First-principles data

When crystalline W(C5H4tBu)2H2 (hypothetical molecular crystal, P-1, primitive cell containing 2 f.u., structure prototype: the Mo analog) is calculated with rev-vdW-DF2 (remark: this method missed its lab check on differences between like compounds; probably too high, as the crystal has no thermal expansion or disorder), the ΔS_subl (T = 298 K, P = 1 bar) is 231 J/(mol K).
When the sublimation Fe2(C4H14NSi2)4(s) → Fe2(C4H14NSi2)4(g) (C4H14NSi2 has SMILES C[SiH](C)[N-][SiH](C)C) (molecular crystal, space group P-1, 1 formula unit per primitive cell) is calculated with rev-vdW-DF2 (remark: this method missed its lab check on differences between like compounds; probably too high, as the crystal has no thermal expansion or disorder; the crystal's bond lengths may be wrong, to judge by measurements), the ΔS_subl (T = 298 K, P = 1 bar) is 282 J/(mol K).